Calculated properties

ordered Zr0.5Ti0.5N [R-3m], neutral missing Zr atom (VZr), cell size N_atoms = 28 by DFT-PBE => mean outward shift of the defect site's first shell of neighbours 0.042 Å, largest shift of a host atom 0.139 Å